DFT results

CH2CH(ads) → CH2C(ads) + H(ads) on the Rh(111) surface / optB88-vdW//rev-vdW-DF2 (remark: the same calculation in rev-vdW-DF2 missed its lab check) / barrier height from the adsorbed reactant to the transition state: 0.17 eV
elementary step SiClOH* → SiOH* + Cl* on Si-terminated MoSi2(10-11) (hexagonal phase) / rev-vdW-DF2 (remark: this method missed its lab check) / barrier height from the adsorbed reactant to the transition state: 0.42 eV
reaction Ti(CH3CH(CH3)O)4(NH)* → Ti(CH3CH(CH3)O)4* + NH* on N/Ti-terminated TiN(100) / optB88-vdW//rev-vdW-DF2 (remark: the same calculation in rev-vdW-DF2 missed its lab check; the barrier may be too low, as DFT didn't follow the whole path) / barrier height from the adsorbed reactant to the transition state: 1.67 eV
surface decomposition of MoOI2* to MoOI* + I* on the Si termination of Mo3Si(110) / RPBE//rev-vdW-DF2 / barrier height from the adsorbed reactant to the transition state: 0.20 eV
dissociation of Al(acac)Cl2* into AlCl2* and acac* on Al/Sc-terminated Al3Sc(111), acac: acetylacetonate / optB88-vdW//rev-vdW-DF2 (remark: the same calculation in rev-vdW-DF2 missed its lab check) / barrier height from the adsorbed reactant to the transition state: 0.75 eV / transition-state level on the energy profile, with the gas-phase reactant as zero: -1.29 eV
surface dissociation step CN(ad) → C(ad) + N(ad) on NiAl(110), Al/Ni termination / optB88-vdW//rev-vdW-DF2 (remark: the same calculation in rev-vdW-DF2 missed its lab check) / barrier height from the adsorbed reactant to the transition state: 1.87 eV
the reaction N2* → 2 N* on Ir(211) / rev-vdW-DF2 (remark: this method missed its lab check; a much lower path may exist) / barrier height from the adsorbed reactant to the transition state: 1.50 eV / transition-state level on the energy profile, with the gas-phase reactant as zero: 0.51 eV
reaction AlH2(acac)* → AlH(acac)* + H* on Al/Co-terminated CoAl(110), acac: acetylacetonate / r²SCAN+rVV10//rev-vdW-DF2 (remark: the same calculation in rev-vdW-DF2 missed its lab check; the slab's lower magnetic state isn't used) / barrier height from the adsorbed reactant to the transition state: 0.04 eV / transition-state level on the energy profile, with the gas-phase reactant as zero: -3.99 eV
the reaction MoF5* → MoF4* + F* on Mo(321) / rev-vdW-DF2 (remark: this method missed its lab check; it probably has a faster way to split) / barrier height from the adsorbed reactant to the transition state: 0.03 eV / transition-state level on the energy profile, with the gas-phase reactant as zero: -4.71 eV
SiBrI2(ads) → SiBrI(ads) + I(ads) on C54-TiSi2(131) (Si/Ti termination, a < b < c) / optB88-vdW//rev-vdW-DF2 (remark: the same calculation in rev-vdW-DF2 missed its lab check) / barrier height from the adsorbed reactant to the transition state: 0.02 eV
the reaction BOC(CH3)(CHC(CH3)(O))* → acac* + B* on Ni(111), acac: acetylacetonate / optB88-vdW//rev-vdW-DF2 (remark: the same calculation in rev-vdW-DF2 missed its lab check) / barrier height from the adsorbed reactant to the transition state: 1.75 eV
the reaction Ta(CH3)Cl2* → TaCl2* + CH3* on Si-terminated TaSi2(10-12) / rev-vdW-DF2 (remark: this method missed its lab check; the surface itself rearranges) / barrier height from the adsorbed reactant to the transition state: 0.63 eV
CCCCC* → CCC* + C2* step on the Ni-terminated (100) facet of δ-Ni2Si, indexed with b < a < c / optB88-vdW//rev-vdW-DF2 (remark: the same calculation in rev-vdW-DF2 missed its lab check; the surface itself rearranges) / barrier height from the adsorbed reactant to the transition state: 1.69 eV
Zn(N(CH3)2)(ads) → Zn(ads) + N(CH3)2(ads) on W(110) / r²SCAN+rVV10//rev-vdW-DF2 (remark: the same calculation in rev-vdW-DF2 missed its lab check) / barrier height from the adsorbed reactant to the transition state: 0.16 eV
SiCl4* dissociation to SiCl3* and Cl* on the Ni/Si-terminated NiSi(111) surface with 2.6 preadsorbed Si atoms per nm², 1.16 nm² surface supercell / r²SCAN+rVV10//rev-vdW-DF2 (remark: the same calculation in rev-vdW-DF2 missed its lab check on clean surfaces' barriers) / barrier height from the adsorbed reactant to the transition state: 0.76 eV / transition-state level on the energy profile, with the gas-phase reactant as zero: 0.33 eV
reaction Ru(Me-amd)(CO)* → Ru(Me-amd)* + CO* on Ru(0001), Me-amd: N,N'-dimethylacetamidinate / r²SCAN+rVV10//rev-vdW-DF2 (remark: the same calculation in rev-vdW-DF2 missed its lab check; close to its periodic image, so may depend on the cell's size) / barrier height from the adsorbed reactant to the transition state: 0.25 eV